Computed values

1. NaLiTe [Pnma], (010) slab, 11.4 Å film: DFT (LDA) specific surface energy 0.50 J m⁻²
2. Fe₉Ge [C2/m], (010) slab, 7.9 Å film: HSE12s density of electronic states g(E) within roughly 0.2 eV on either side of the Fermi level 0.244 states/eV per atom, spin polarisation of the electronic states near the Fermi level -13.44 %, largest on-site spin moment 3.377 μ_B
3. Zr₆B₂CS₃ [P1̄], Cl_S defect (site 1 of 2), 1 in 9: DFT (r2SCAN) density of electronic states g(E) within roughly 0.4 eV on either side of the Fermi level 0.314 states/eV per atom
4. Pd₄Ag [C2/m], Li_Pd defect (next to 4 Ag and 8 Pd), 1 in 28: DFT (PBEsol) (remark: doubtful: it relaxed to a cell whose proportions differ from the given one's by over 8%) density of electronic states g(E) within roughly 0.4 eV on either side of the Fermi level 1.329 states/eV per atom
5. hafnium triselenide [P2₁/m], Cu_Hf defect, 1 in 8: hybrid DFT (HSE06) computed largest energy gap near the Fermi level 0.620 eV, computed gap between the highest occupied and lowest unoccupied levels 0.000 eV [measured: undoped HfSe3 (ZrSe3 type, P21/m): optical gap = 1.02 eV (diffuse reflectance spectroscopy)]
6. Sr₃SeTe₂ [Immm], (001) slab, 13.8 Å film: mBEEF (remark: doubtful: it includes the strain energy of another functional's geometry) specific surface energy 0.56 J m⁻²
7. La₃RuSn, film, in (010) orientation,, about 7 Å thick (on the ordered crystal's own axes), with Lu for the outermost La: hybrid DFT (HSE06) E_vac − EF 2.93 eV
8. BiGaO₃ [Pnma]: PBEsol+D3(BJ) harmonic mean of the directional hole effective masses 1.178 m0
9. Nb4Co5Ni3 [Pm]: DFT (PBEsol) enthalpy of formation -0.20 eV atom⁻¹
10. HfPt₂NiSi₄ [Pm], neutral V_Hf defect, 32-atom cell, from the pure elements: DFT (LDA) (remark: doubtful: it includes the strain energy of another functional's geometry) E_f 2.64 eV
11. D019 Ti3Sn [P63/mmc], Al substituting for Sn, 1 in 6: hybrid DFT (HSE06) (remark: doubtful: it includes the strain energy of another functional's geometry) energy of substitution 0.02 eV
12. Sr2CaAu2 [P4/mbm], (100) surface, 12.1 Å film: hybrid DFT (HSE06) E_vac − EF 2.65 eV